Simulation summary

Calculations on the third intermediate in the aqueous cleavage of the Si-N bond of SiH2(NH2)-NHSiH3 (a cluster model of hydrogen-rich nitride or polysilazane) by HF2⁻ (3 further explicit waters, etchant at 1 mol/L, associative path; at this point: adduct) with ωB97M-V/SMD//B3LYP-D4 yield a WBI(Si–N_leaving) of 0.40, a charge of the central Si in Knizia's intrinsic atomic orbital scheme of 1.40 e and an IAO charge on the leaving N of -0.96 e.
With ωB97X-D3(BJ), we obtain for gaseous Hf(vinyl)4⁺ (doublet, rearranged, cation of: tetravinylhafnium) a zero point energy (ZPE) of 4.608 eV.
With LAK on r²SCAN geometries, we obtain for a Ga atom (bonded to 4 O; 3.45 Å from the defect) at an O vacancy holding two H (charge 0; as two H on metals; the missing O was bonded to 4 Zn; nearest metals Zn at 1.7 Å, Zn at 1.8 Å, Zn at 2.8 Å, Zn at 2.9 Å and Zn at 3.7 Å) in amorphous gallium-zinc oxide (1:5 Ga:Zn) (remark: such values missed their lab check; a learned potential made the glass) a C_Q(⁷¹Ga) of -22.0 MHz.
Calculations on a 6-atom Mg cluster on graphene (unreacted with the surface) with rev-vdW-DF2 (remark: the same calculation in r2SCAN+rVV10 missed its lab check; a larger cell may hold a lower, longer shape; the flat form may be barely stable, or a saddle) yield an energy of the heaped or upright form less the flat-lying form of -0.18 eV.
Calculations on the removal of one surface atom as InF(g) on InP(110) slab with 6.1 HF per nm² adsorbed on its originally bare surface (1.47 nm² cell) with rev-vdW-DF2//r²SCAN+rVV10 (remark: not checked against measurements; an upper bound) yield a removal energy at the easiest site found, with any ligands taken from the surface of 2.61 eV.
With rev-vdW-DF2, we obtain for TiBr2 adsorbed on Si-terminated TiSi(210) (axes b < c < a) a q$_{ads}$ (Bader) of -0.01 e, an adsorption-induced work function change at a coverage of one adsorbate per 0.97 nm² of -0.01 eV and a highest harmonic vibrational frequency of the adsorbate of 308 1/cm.
Calculations on a Ga atom (bonded to 5 O at 1.88 to 2.07 Å) in amorphous 2:1:3 indium-gallium-zinc oxide (defect-free, quenched sample 2) with LAK on r²SCAN geometries (remark: such values missed their lab check; a learned potential made the glass) yield a C_Q(⁷¹Ga) of 7.3 MHz.
With r²SCAN, we obtain for an O atom (bonded to 1 In, 1 Ga and 2 Zn; 3.11 Å from the defect) at an O vacancy (charge 0; the missing O was bonded to 3 In; nearest metals In at 1.7 Å, In at 1.9 Å, In at 2.0 Å, Zn at 3.1 Å and Zn at 3.4 Å) in InGaZnO$_4$ in a low-density amorphous state at 4.75 g/cm³ (remark: not checked against measurements; a learned potential made the glass; with the core hole its sign may differ) an O 1s BE shift (initial state only) vs. mean O BE of the defect-free film of 0.62 eV and an O 1s BE shift (initial state only, same atom, defective minus pristine) of 0.17 eV.